At the r2SCAN+D4 level, As2OS2 (P-1) shows a D_calc of 3.76 g/cc and an energy relative to competing phases of 69 meV/atom.

At the DFT-r2SCAN level, TaW (Fd-3m) shows a D_calc of 18.07 g/cc, an energy relative to competing phases of 39 meV/atom, a cohesive energy of the solid of 8.03 eV per atom and a D(E_F) of 0.73 per eV per atom.